{"compound": "CdZn₂In₂O₆", "space_group": "R3m, #160", "system": "-3% (112̄0) biaxial strain", "method": "DFT (r2SCAN)", "lowest optical phonon at the zone centre (negative if imaginary) [cm⁻¹]": 36.28}
{"compound": "Ru₃Co₂Al₅", "space_group": "P4/mmm, #123", "method": "rSCAN", "calculated band gap [eV]": 0.00}
{"compound": "ordered Ga₀.₅Al₀.₅N", "space_group": "P3m1, #156", "method": "DFT (PBEsol)", "hole mass (harmonic mean over directions) [m_e]": 0.681, "shear modulus (Hill average) [GPa]": 112.1, "Young's modulus (Hill average) [GPa]": 282.4, "elastic constant C11 [GPa]": 361.7, "elastic constant C12 [GPa]": 133.1}
{"compound": "zinc-blende ZnO", "method": "hybrid DFT (HSE06)", "calculated band gap [eV]": 2.38, "measured": "band gap 3.27 eV (zinc blende)"}
{"compound": "MgZnNa₂F₆", "space_group": "Fm3̄m, #225", "method": "vdW-DF3-opt1", "remark": "without LO-TO splitting", "top optical phonon [cm⁻¹]": 571}
{"compound": "Al₄Sb₃Se", "space_group": "Pmm2, #25", "method": "r2SCAN+SOC", "volume [Å³ per atom]": 22.6}
{"compound": "SrGa₂H₆", "space_group": "R3m, #160", "system": "cell parameters taken from RaGa₂H₆", "method": "HSE06+D3(BJ)", "calculated smallest direct gap [eV]": 2.711}
{"compound": "Au₂CuSbSe₄", "space_group": "I4̄2m, #121", "method": "hybrid DFT (HSE06)", "calculated band gap [eV]": 0.00}
{"compound": "Li₂CdGeSe₂Te₂", "space_group": "Fmm2, #42", "system": "+2% (010) biaxial strain", "method": "hybrid DFT (HSE06)", "volume [Å³ per atom]": 28.5}
{"compound": "WFe₃Si₂", "space_group": "P4/mmm, #123", "system": "+1.5% uniaxial deformation along [100]", "method": "DFT (PBEsol)", "volume [Å³ per atom]": 11.1}
{"compound": "AgI₃", "space_group": "R3̄m, #166", "method": "rSCAN", "energy of formation [eV per atom]": -0.30}
{"compound": "Pb₃CdS₂Se₂", "space_group": "R3m, #160", "system": "-3% uniaxial deformation along [112̄0]", "method": "hybrid DFT (HSE06)", "lattice constant a [Å]": 4.274, "lattice constant c [Å]": 41.70, "density [g/cm³]": 7.462, "mean distance to the nearest neighbour [Å]": 2.836, "shortest distance from Pb to its first shell of neighbours [Å]": 2.790, "longest distance from Pb to its first shell of neighbours [Å]": 3.284}
{"compound": "CoNiSn₄", "space_group": "R3̄m, #166", "method": "DFT (r2SCAN)", "energy of formation [eV per atom]": -0.06}
{"compound": "ScGaB₂N₄", "space_group": "Cmmm, #65", "method": "DFT (PBEsol)", "energy of formation [eV per atom]": 0.22}
{"compound": "K₂CdBr₂Cl₂", "space_group": "C2/m, #12", "system": "-1.5% (001) biaxial strain", "method": "PET-OMAD-S (machine-learned potential)", "lowest optical phonon at the zone centre (negative if imaginary) [cm⁻¹]": 51.00}
{"compound": "CaMg₂NP", "space_group": "P4/mmm, #123", "method": "SCAN+rVV10", "hole mass (harmonic mean over directions) [m_e]": 0.191}